## Pt3SSe5 [P31m], sheet, 1 layer
PBE+D3(BJ) results
ΔEf: -0.2 eV/atom

## IrPt7 intermetallic [Cmmm], neutral V_Ir defect, Pt-rich environment, 32 atoms per supercell
PBEsol results
defect formation enthalpy ΔHf: 0.9 eV

## Co3AlFe2 intermetallic [P-3m1]
EAM (force field) results
cell volume per atom: 12 Å3/atom

## ordered Hf0.5Zr0.5S2 [C2/m]
HSE06@PBE results
calculated smallest valence-to-conduction band gap at the same k-point: 1.682 eV

## MgGe2O5 [Pc], N_O defect (site 2 of 10), 1-in-20 replacement
PBE+D3 results
remark: doubtful: it includes the strain energy of another functional's geometry
energy of substitution: 4.0 eV

## rutile SnO2(100), film 12.1 angstroms in thickness
r2SCAN results
remark: doubtful: it includes the strain energy of another functional's geometry
surface energy γ: 1.5 J m-2

## Sc2Se2Te, Bi_Te defect in a sheet, 1-in-7 replacement
PBEsol results
work function: 5.8 eV

## thortveitite-type Sc2Si2O7, Mg_Sc defect, 16.7% Mg doping
LDA results
net spin magnetization integrated over the cell: 0.999 μB
largest on-site spin moment: 0.150 μB

## AuCoAs2 [P-3m1], (11-20) surface, 7.7 Å film
PBEsol results
calculated energy band gap: 0.0 eV

## ordered In0.375Al0.625P [Cm]
HSE06@PBE results
calculated width of the largest electronic gap close to EF: 2.172 eV
calculated HOMO-LUMO gap: 2.172 eV

## Zn5SeTe4 [I-4], (100) surface, 18.9 Å film
HSE06@PBE results
calculated energy band gap: 2.0 eV

## Cs6Cl5Br [Cmmm], neutral V_Cl defect (site 1 of 3), 24-site supercell
PBE+D3(BJ) results
net spin magnetization integrated over the cell: 1.005 μB
largest on-site spin moment: 0.012 μB

## D022 TiAl3, neutral V_Al defect (site 2 of 2), Al-rich environment, 36 atoms per supercell
r2SCAN results
defect formation enthalpy ΔHf: 2.8 eV

## Hf3CN2 [P2/m]
r2SCAN results
electronic DOS in a window of about ±0.4 eV centered on the Fermi energy: 0.239 states/eV per atom

## α-quartz GeO2(0001), film 7.7 angstroms in thickness
HSE06@PBE results
VBM depth below vacuum: 9.6 eV

## ordered Al0.5In0.5N(11-20) [R3m], film 6.6 angstroms in thickness
PBEsol results
average nearest-neighbor distance ⟨dNN⟩: 1.901 angstrom
film thickness (nucleus to nucleus): 5.360 angstrom
minimum distance between any two atoms: 1.808 angstrom

## Bi2InSbTe6, neutral Bi vacancy (site 2 of 2) in a sheet, 20-atom cell, from the pure elements
PBEsol results
defect formation enthalpy ΔHf: 2.1 eV

## LaCu2Pt3 [Cmmm]
SCAN results
remark: doubtful: it includes the strain energy of another functional's geometry
ΔEf: -0.7 eV/atom

## PbSbAsO6 [P312], (11-20) surface, 5.2 Å film
PBE results
surface energy γ: 0.6 J m-2

## L12 Co3Pd
SevenNet-0 (machine-learned potential) results
Hill shear modulus: 56.11 GPa
modulus of elasticity (Hill average): 152.1 GPa
highest zone-center phonon frequency of the computed cell: 215.9 cm⁻¹
enthalpy of mixing ΔH_mix with respect to pure Fm-3m palladium and Fm-3m cobalt: 59.00 meV atom⁻¹
Poisson's ratio (Voigt–Reuss–Hill average): 0.355
polycrystalline longitudinal elastic wave velocity vl: 5.075 km/s

## CaF2 [Pmc21], (010) surface, 16.7 Å film
PBEsol results
calculated energy band gap: 5.8 eV
lab value: bulk CaF2 (Fm-3m): band gap = 12.1 eV

## Mn2AuAl intermetallic [Pmmm], (110) surface, film 9.0 angstroms in thickness
PBEsol results
surface energy γ: 1.5 J m-2

## Mo [Im-3m], Ni substituting for Mo, 1 in 32
PBE results
lattice constant a: 3.154 angstrom
mean dopant–neighbour distance over the 8 closest atoms: 2.745 angstrom
change in average atomic volume: -0.798 %

## Ge2Sb2Te5 [Cm]
HSE06 results
calculated energy band gap: 0.0 eV
lab value: Ge2Sb2Te5 (amorphous): optical gap = 0.7 eV (approximate)